With r2SCAN meta-GGA, we obtain for ZnAuRuZr in I-4m2 a formation energy from the elements of -0.42 eV atom⁻¹.
Calculations on Zn5MgSe6 in Cm with DFT (PBEsol) yield a m_e* of 0.11 mₑ.
Calculations on RbLi2SbBr6 in R-3 (-0.8% biaxial strain in the (0001) plane) with HSE06 hybrid DFT yield a unit cell dimension a of 6.906 Å, a lattice constant c of 25.10 Å, a ρ_calc of 3.366 g/cm^3, a nearest-neighbor distance averaged over all atoms of 2.803 Å, a minimum first-shell coordination distance d_min of Li of 2.717 Å and a longest Li–neighbour distance in the first coordination sphere of 2.809 Å.
Calculations on LaAuN in P4/nmm with HISS yield a calculated energy gap of 0.00 eV.